- c-BP, (111)-plane biaxial strain: -2.4%: HSE06 calculated band gap 1.9 eV; vs expt.: unstrained BP (adamantine, F-43m): band gap = 2.0 eV (300 K)
- LiFeF4 (space group Cmmm, #65), ε_[100] = +1.6%, uniaxial: WC calculated band gap 0.9 eV